Simulation summary

Re4Al11 (No. 2); LDA; density of states N(E) averaged over approximately E_F ± 0.4 eV 0.220 states/eV per atom
Y2Si2O7 (P21/m), Ti substituting for Y, 1 in 8; HSE06; theoretical widest DOS gap near the Fermi level E_F 3.369 eV; theoretical highest occupied to lowest unoccupied eigenvalue gap 3.369 eV; total magnetic moment per cell 1 Bohr magnetons; largest single-site spin moment (m_max) 0.782 Bohr magnetons
ordered SnPtS0.5Se3.5 (No. 1), Se(Pt) (q = 0) (next to 6 Se), pure-element reservoirs, 36-atom supercell; r²SCAN+rVV10; formation energy 2.0 eV
BaLa2Se3 (No. 164), Cl(Se) (next to 3 Ba and 3 La), 1 out of 12; AM05 (remark: doubtful: it includes the strain energy of another functional's geometry); substitution energy E_sub 0.5 eV
ordered Cs0.5Rb0.5Ag3TeS (No. 8); LDA (remark: doubtful: it includes the strain energy of another functional's geometry); E_form -0.3 eV per atom
Pt5ZnAs (No. 123), P(As), 1 out of 4; optB88-vdW (remark: doubtful: it includes the strain energy of another functional's geometry); substitution energy E_sub -0.6 eV
SrPdAs (No. 63); PBEsol; volume per atom 23 Å3/atom
La3Al4Ge2 (No. 12); rev-vdW-DF2 (remark: doubtful: it includes the strain energy of another functional's geometry); E_form -0.7 eV per atom
Ca4Au3Bi (No. 166); LDA; density of states N(E) averaged over approximately E_F ± 0.4 eV 0.481 states/eV per atom
CaCuAl (No. 139), Cu(i) (q = 0), calculated in a cell of 30 atoms; r2SCAN; maximum host-atom displacement 0.216 angstrom
lanthanum diselenide (No. 12), V(La) (q = 0), 24-atom cell, Se-rich growth conditions; PBEsol; formation energy 2.6 eV
Sc3GeS2 (No. 71); r²SCAN+SOC; theoretical band-gap energy 0.0 eV